Calculated properties

formation of H⁺ and MoHF by cleavage of the rearranged molecular ion MoH$_{2}$F⁺ in the gas phase by ωB97M-V//ωB97X-D3(BJ) (remark: not checked against measurements) => reaction energy for dissociation at 0 K 7.91 eV
amorphous silicon oxycarbide with 9% C and no H (modelled as Si42C10O64), reaction Si-O + HCl → Si-Cl + H-O of one molecule with one Si-O bond, at the bond with the lowest transition state found by r²SCAN on r²SCAN+rVV10 geometries (remark: barely checked against measurements; the glass is a bond-switching model; probably about 0.2 eV too low, to judge by coupled cluster on molecules) => activation barrier ΔE‡ referenced to the molecule's most stable precursor state at the bond 0.65 eV
monoclinic HfO2 (P21/c), C on O's site, on the O site with 3 Hf neighbours at a mean 2.08 Å, net spin 1 μB at charge +5 and 0 μB at charge +4 by r²SCAN (remark: it has rearranged away from the named sites; one charge is never the lowest (negative U); one vibration describes it poorly; from an extrapolated curve; such values missed their lab check) => Huang–Rhys S of the final charge state +5 after a vertical transition at the geometry of charge state +4 73
Si vacancy near the SiO$_{2}$/Si(111) interface, site bonded to 1 O + 3 Si, 0.9 Å into Si from interface 1 by HISS (remark: one site in one model; shallow levels aren't counted; probably a metastable form) => stable charge state with the Fermi level at the conduction band minimum of Si -1 e